{"formula": "CrNaSe2(11-20) surface", "sg": "R-3m", "case": "5.6 Å thin film", "xc": "GGA-PBE", "magnetic moment per atom [μB/atom]": 0.75}
{"formula": "beta-Si3N4", "sg": "P63/m", "case": "(0001) surface, 7.3 Å film", "xc": "optB88-vdW", "E_vac − E_VBM [eV]": 5.90}
{"formula": "B2 HgLa(110) surface", "case": "8.3 Å thin film", "xc": "GGA-PBE", "electronic density of states near the Fermi level (within about 0.2 eV) [states/eV per atom]": 1.220}
{"formula": "Pb3GeSn2", "sg": "Imm2", "xc": "GGA-PBEsol", "a-axis length [Å]": 4.658, "cell parameter along the b axis [Å]": 13.94, "unit-cell edge length c [Å]": 6.598, "theoretical density [g cm⁻³]": 7.221, "average nearest-neighbor distance ⟨d_NN⟩ [Å]": 2.795, "shortest interatomic distance d_min [Å]": 2.734}
{"formula": "HgY(110) surface", "sg": "Pm-3m", "case": "7.8 Å thin film", "xc": "r2SCAN meta-GGA", "electron work function [eV]": 3.74}
{"formula": "TiW2Se3Te3", "case": "sheet", "xc": "GGA-PBEsol", "average nearest-neighbor distance ⟨d_NN⟩ [Å]": 2.592, "geometric thickness (center to center of the outermost atoms) [Å]": 3.424, "a-axis length [Å]": 5.979, "average bond length from Ti to its 6 closest atoms [Å]": 2.646, "average bond length from W to its 6 closest atoms [Å]": 2.623}
{"formula": "In3Sb3Se2STe6", "case": "two-dimensional (2D) nanosheet", "xc": "BLYP", "remark": "doubtful", "electron affinity χ [eV]": 5.06}
{"formula": "Mo3WS6Se2", "sg": "Cm", "case": "neutral vacant Mo site (Va_Mo) (site 1 of 3), 24 atoms per supercell, pure elements as reference", "xc": "SCAN", "remark": "doubtful: it includes the strain energy of another functional's geometry", "formation energy E_f [eV]": 5.81}
{"formula": "Al2AsSb", "sg": "R3m", "xc": "TPSS", "volume [Å^3/atom]": 26.5}
{"formula": "AlCuNi", "sg": "Cm", "xc": "PET-OMat-S (machine-learned potential)", "volume [Å^3/atom]": 12.2}
{"formula": "Al2GaSrSi(11-20) surface", "sg": "P-3m1", "case": "8.4 Å thin film", "xc": "GGA-PBE", "average nearest-neighbor distance ⟨d_NN⟩ [Å]": 2.664, "film thickness t from the outermost nuclear positions [Å]": 6.875, "shortest interatomic distance d_min [Å]": 2.479}
{"formula": "IrCoPt6Si8", "sg": "Cm", "xc": "GGA-PBEsol", "ΔE_f [eV per atom]": -0.75}
{"formula": "CrSi", "sg": "P213", "case": "(001) surface, 4.6 Å film", "xc": "GGA-PBE", "average nearest-neighbor distance ⟨d_NN⟩ [Å]": 2.262, "film thickness t from the outermost nuclear positions [Å]": 2.750, "shortest interatomic distance d_min [Å]": 2.174}
{"formula": "LaLiSb2(100) surface", "sg": "P4/nmm", "case": "6.5 Å thin film", "xc": "SevenNet-0 (machine-learned potential)", "surface formation energy [J m-2]": 0.78}
{"formula": "NiPdSi2(001) surface", "sg": "P2_1/m", "case": "11.8 Å thin film", "xc": "GGA-PBE", "electronic density of states near the Fermi level (within about 0.2 eV) [states/eV per atom]": 0.435}
{"formula": "AlInN2(010) surface", "sg": "Pna2_1", "case": "6.6 Å thin film", "xc": "PET-MAD-S 1.6 (machine-learned potential)", "surface formation energy [J m-2]": 1.88}